First-principles data

Within DFT-PBEsol, a neutral Bi vacancy in Ti4CoBi2 (C2/c) (28-atom cell, from the pure elements) (remark: doubtful: it relaxed to a cell whose proportions differ from the given one's by over 8%) is found to have an energy of formation of 3.12 eV.
O(N) (site 1 of 4) in Hf2Ti5N7 (R-3m, No. 166) (with 3.57% oxygen) was studied in DFT-PBEsol, where its average DOS within approximately ±0.4 eV of the Fermi level equals 0.376 states/eV per atom.